| Crystal | Symmetry | Case | Theory | Result |
|---|---|---|---|---|
| Nb3In | Pm-3n | -0.5% biaxial strain in the (110) plane | DFT-r2SCAN | density of states within about 0.2 eV of the Fermi level 1.443 states/eV per atom; energy relative to the unstrained cell -0.106 meV/atom; mean in-plane stress, positive in tension 0.310 GPa |
| NiPSe | P3m1 | lattice fixed to that of NiPTe | rVV10 | density of states within about 0.2 eV of the Fermi level 0.394 states/eV per atom; mean Fermi velocity 5.353 10⁵ m/s |
| Ag₃Cd | Pm-3m | lattice fixed to that of Ag₃In | DFT-r2SCAN | density of states within about 0.2 eV of the Fermi level 0.267 states/eV per atom; mean Fermi velocity 13.24 10⁵ m/s |
| Ru₅Ni | P-6m2 | 20 GPa | r2SCAN-L | density of states within about 0.2 eV of the Fermi level 0.922 states/eV per atom |
| BaAuInGe2 | I-4m2 | - | DFT (LDA) | density of states within about 0.2 eV of the Fermi level 0.261 states/eV per atom |
| ordered VW₀.₅Mo₀.₅ | Fm-3m | 3 GPa | HSEsol | density of states within about 0.2 eV of the Fermi level 0.579 states/eV per atom; mean Fermi velocity 7.547 10⁵ m/s |
| Ba₂MgAu | P4/mmm | - | BEEF-vdW | density of states within about 0.2 eV of the Fermi level 1.124 states/eV per atom; mean Fermi velocity 4.016 10⁵ m/s |
| TiTaAl₂ | P2/m | - | DFT-r2SCAN | density of states within about 0.2 eV of the Fermi level 0.810 states/eV per atom; mean Fermi velocity 3.039 10⁵ m/s |